DFT results

compound; symmetry; case; functional; remark; surface energy γ [J m-2]
AgCu2Al4; R-3m; (0001) surface, 15.3 Å film; r2SCAN meta-GGA; -; 0.81
MnFe2Ni2 intermetallic; R-3m, rhombohedral; (0001) face, 12.0 Å film; HISS; doubtful: it includes the strain energy of another functional's geometry; 1.94